DFT results

cubic MgAl2O4(100)/orthorhombic perovskite SrRuO3(010) interface by r2SCAN+rVV10 (remark: this method missed its lab check) → optical dielectric constant of the film along the surface normal 2.94
monoclinic Al2O3(100)/fcc Rh(110) interface by r2SCAN+rVV10 (remark: this method missed its lab check) → optical dielectric constant of the film along the surface normal 3.02
cubic SrF2(111)/cubic TiN(100) interface by r2SCAN+rVV10 (remark: this method missed its lab check) → optical dielectric constant of the film along the surface normal 2.18
trigonal Si3N4(10-10)/cubic FeCo(110) interface by r2SCAN+rVV10 (remark: this method missed its lab check) → optical dielectric constant of the film along the surface normal 4.07
rhombohedral Al2O3(0001)/cubic Fe(111) interface by r2SCAN+rVV10 (remark: this method missed its lab check) → optical dielectric constant of the film along the surface normal 3.09
cubic BaZrO3(110)/fcc Cu(110) interface by r2SCAN+rVV10 (remark: this method missed its lab check) → optical dielectric constant of the film along the surface normal 4.51
pyrochlore La2Zr2O7(110)/fcc Rh(110) interface by r2SCAN+rVV10 (remark: this method missed its lab check) → optical dielectric constant of the film along the surface normal 4.48
rhombohedral YOF(0001)/cubic Ir(100) interface by r2SCAN+rVV10 (remark: this method missed its lab check) → optical dielectric constant of the film along the surface normal 3.11
C2/c Ta2O5(100) on P63/mmc Ru(0001) by r2SCAN+rVV10 (remark: this method missed its lab check) → optical dielectric constant of the film along the surface normal 5.12
cubic MgAl2O4(110)/α-W(110) interface by r2SCAN+rVV10 (remark: this method missed its lab check) → optical dielectric constant of the film along the surface normal 2.94
trigonal GeO2(10-10)/α-Al(111) interface by r2SCAN+rVV10 (remark: this method missed its lab check) → optical dielectric constant of the film along the surface normal 2.99
SiO2(100) (I-42d)/hexagonal Ti(0001) interface by r2SCAN+rVV10 (remark: this method missed its lab check) → optical dielectric constant of the film along the surface normal 2.20
X1-La2SiO5(100)/cubic Fe(110) interface by r2SCAN+rVV10 (remark: this method missed its lab check) → optical dielectric constant of the film along the surface normal 3.68
Pnma YF3(010) on Im-3m W(110) by r2SCAN+rVV10 (remark: this method missed its lab check) → optical dielectric constant of the film along the surface normal 2.59
monoclinic ScAl3N4(010)/monolayer WS2 interface by r2SCAN+rVV10 (remark: this method missed its lab check) → optical dielectric constant of the film along the surface normal 4.80
orthorhombic LaYO3(001)/fcc Cu(110) interface by r2SCAN+rVV10 (remark: this method missed its lab check) → optical dielectric constant of the film along the surface normal 4.39
hexagonal BeO(11-20)/cubic Fe(100) interface by r2SCAN+rVV10 (remark: this method missed its lab check) → optical dielectric constant of the film along the surface normal 2.95
tetragonal LaOF(001)/cubic TaN(100) interface by r2SCAN+rVV10 (remark: this method missed its lab check) → optical dielectric constant of the film along the surface normal 3.15
tetragonal TeO2(110)/fluorite-type NiSi2(111) interface by r2SCAN+rVV10 (remark: this method missed its lab check) → optical dielectric constant of the film along the surface normal 5.02
HfO2(001) (Pbca)/orthorhombic NiSi(001) interface by r2SCAN+rVV10 (remark: this method missed its lab check) → optical dielectric constant of the film along the surface normal 4.78
orthorhombic LaScO3(100)/cubic NiAl(110) interface by r2SCAN+rVV10 (remark: this method missed its lab check) → optical dielectric constant of the film along the surface normal 4.65
rhombohedral Al2O3(01-12)/orthorhombic NiSi(001) interface by r2SCAN+rVV10 (remark: this method missed its lab check) → optical dielectric constant of the film along the surface normal 3.11
rhombohedral AlF3(10-14)/cubic FeCo(110) interface by r2SCAN+rVV10 (remark: this method missed its lab check) → optical dielectric constant of the film along the surface normal 1.99
hexagonal AlN(10-10)/cubic Fe(110) interface by r2SCAN+rVV10 (remark: this method missed its lab check) → optical dielectric constant of the film along the surface normal 4.20